C (Fd-3m), Si on C's site next to a vacancy of C, charge +1, spin 1/2, about C2h symmetry, nucleus: C with 3 C at 1.51 to 1.53 Å and 1 Si at 2.00 Å, 2.7 Å from the atom with the most spin, mean of 4 alike by HSE06 hybrid DFT -> principal ¹³C hyperfine value (smallest in size) 15.0 MHz, principal ¹³C hyperfine value (middle in size) 15.3 MHz, principal ¹³C hyperfine value (largest in size) 40.5 MHz, core-polarization part of the isotropic ¹³C hyperfine coupling -9.33 MHz
4H-carborundum, Ga–Be complex (GaSi–BeSi), 4H polytype, charge 0, spin 1/2, on the hexagonal site of Si and the hexagonal site of Si, about C1 symmetry, nucleus: C with 1 Be at 1.83 Å, 2 Si at 1.84 to 1.86 Å and 1 Ga at 2.09 Å, 3.1 Å from the atom with the most spin by HSE06 hybrid DFT (remark: not fully relaxed; probably depends on the cell's size) -> principal ¹³C hyperfine value (smallest in size) 0.01 MHz, principal ¹³C hyperfine value (middle in size) -3.07 MHz, principal ¹³C hyperfine value (largest in size) 22.0 MHz, core-polarization part of the isotropic ¹³C hyperfine coupling -7.57 MHz